Computed values

With DFT (LDA), we obtain for monoclinic AlInGa₂Zn₂O₈ (space group #6) (remark: doubtful) a hole conductivity effective mass (directional harmonic mean) of 1.200 m₀. With rSCAN, we obtain for monoclinic CdIn₂Se₂S₂ (space group #5) a hole conductivity effective mass (directional harmonic mean) of 0.404 m₀. With rVV10, we obtain for an atomically thin sheet of rhombohedral In₂SeS (space group #160) (1L nanosheet) a hole conductivity effective mass (directional harmonic mean) of 4.149 m₀. With r2SCAN+rVV10, we obtain for rhombohedral PbSi₃GeC₅ (space group #160) a hole conductivity effective mass (directional harmonic mean) of 0.571 m₀. With LDA+U, we obtain for tetragonal Al₂TaVO₈ (space group #82) (remark: doubtful) a hole conductivity effective mass (directional harmonic mean) of 1.530 m₀. With PBEsol+D3(BJ), we obtain for orthorhombic Ca₈Bi₄SO (space group #65) a hole conductivity effective mass (directional harmonic mean) of 0.186 m₀, a G_H of 32.25 GPa, an aggregate Young's modulus Y (VRH) of 79.87 GPa, a max. Γ phonon freq. (computed cell) of 448.5 cm-1, an enthalpy of mixing ΔH_mix from the I4/mmm end members Ca₄Bi₂O and Ca₄Bi₂S of -17.22 meV/atom and a Poisson's ratio ν_H in the Hill approximation of 0.238. Calculations on triclinic SnGeSi₂O₈ (space group #1) with PBE+D3(BJ) yield a hole conductivity effective mass (directional harmonic mean) of 3.103 m₀. Calculations on rhombohedral InGaSe₂ (space group #160) with DFT (LDA) (remark: doubtful: the gap is so narrow that the bands may be inverted) yield a hole conductivity effective mass (directional harmonic mean) of 0.092 m₀. With vdW-DF-cx, we obtain for monoclinic Sn₂GeZnO₄ (space group #6) a hole conductivity effective mass (directional harmonic mean) of 0.584 m₀. Calculations on Ca2Cd2SbAsI2 (space group Fmm2) with MS2 (remark: doubtful) yield a hole conductivity effective mass (directional harmonic mean) of 1.661 m₀. Calculations on rhombohedral Li₂NbBiO₆ (space group #148) with DFT (LDA) yield a hole conductivity effective mass (directional harmonic mean) of 2.171 m₀. Calculations on an atomically thin sheet of Janus SnSSe (space group #156) (4-layer stack) with PBE+D3 yield a hole conductivity effective mass (directional harmonic mean) of 0.406 m₀. With RPBE+D3, we obtain for rhombohedral Cu₂InAlO₄ (space group #166) (remark: doubtful) a hole conductivity effective mass (directional harmonic mean) of 2.232 m₀. Calculations on KRb2Au3Sb2 (space group R-3m) with DFT-PBE yield a hole conductivity effective mass (directional harmonic mean) of 0.514 m₀ and an enthalpy of mixing ΔH_mix from the R3̄m end members Rb₃Au₃Sb₂ and K₃Au₃Sb₂ of 16.05 meV/atom. With DFT-PBE, we obtain for rhombohedral GeSb₂SeTe₃ (space group #160) (remark: doubtful: the gap is so narrow that the bands may be inverted) a hole conductivity effective mass (directional harmonic mean) of 0.074 m₀. With PBE+D3(BJ), we obtain for rhombohedral W₄Se₇S (space group #160) a hole conductivity effective mass (directional harmonic mean) of 0.809 m₀. Calculations on Sn5GeN8 (space group Pm) with MS2 (remark: doubtful) yield a hole conductivity effective mass (directional harmonic mean) of 2.162 m₀. With GLLB-SC, we obtain for triclinic Sn₃Se₂S₄ (space group #2) a hole conductivity effective mass (directional harmonic mean) of 0.896 m₀. Calculations on trigonal Y₃C₂I (space group #164) with DFT-PBE yield a hole conductivity effective mass (directional harmonic mean) of 0.343 m₀. With rev-vdW-DF2, we obtain for cubic Na₄H₃F (space group #221) a hole conductivity effective mass (directional harmonic mean) of 0.918 m₀ and an enthalpy of mixing ΔH_mix from the Fm3̄m end members NaF and NaH of 5.512 meV/atom. Calculations on monoclinic AlB₃N₂P₂ (space group #8) with r2SCAN+D3(BJ) (remark: doubtful) yield a hole conductivity effective mass (directional harmonic mean) of 0.620 m₀. Calculations on trigonal K₃NaTeSeO₈ (space group #156) with DFT-r2SCAN (remark: doubtful) yield a hole conductivity effective mass (directional harmonic mean) of 3.754 m₀. Calculations on an atomically thin sheet of SbAsO₄ with DFT-r2SCAN (remark: doubtful) yield a hole conductivity effective mass (directional harmonic mean) of 0.870 m₀. With PBE+D3, we obtain for an atomically thin sheet of hexagonal GaSe (space group #187) (1L nanosheet) a hole conductivity effective mass (directional harmonic mean) of 2.989 m₀. Calculations on 1T-HfS₂ (space group #164) with GLLB-SC yield a hole conductivity effective mass (directional harmonic mean) of 0.728 m₀. Calculations on monoclinic Ga₂AlInO₆ (space group #8) with PBEsol+D3(BJ) (remark: doubtful) yield a hole conductivity effective mass (directional harmonic mean) of 3.712 m₀. Calculations on cubic VCoSi (space group #216) with DFT-PBE yield a hole conductivity effective mass (directional harmonic mean) of 0.698 m₀, a G_H of 105.1 GPa, an aggregate Young's modulus Y (VRH) of 266.8 GPa, an elastic modulus C11 of 319.8 GPa and an elastic modulus C12 of 129.1 GPa. Calculations on monoclinic In₄AlP₂As₃ (space group #5) with DFT-PBEsol yield a hole conductivity effective mass (directional harmonic mean) of 0.088 m₀, a G_H of 31.53 GPa, an aggregate Young's modulus Y (VRH) of 81.33 GPa, a Poisson's ratio ν_H in the Hill approximation of 0.290 and an empirical-model Hv of 4.761 GPa. Calculations on W3MoS8 (space group Cm) with DFT (LDA) yield a hole conductivity effective mass (directional harmonic mean) of 0.641 m₀. Calculations on an atomically thin sheet of orthorhombic Sb₂Se₃ (1L nanosheet) with rev-vdW-DF2 yield a hole conductivity effective mass (directional harmonic mean) of 0.611 m₀. With DFT (LDA), we obtain for NaLiCu2TiSe4 (space group P-42m) (remark: doubtful) a hole conductivity effective mass (directional harmonic mean) of 0.684 m₀. With r2SCAN+rVV10, we obtain for monoclinic TaReS₄ (space group #6) a hole conductivity effective mass (directional harmonic mean) of 0.728 m₀.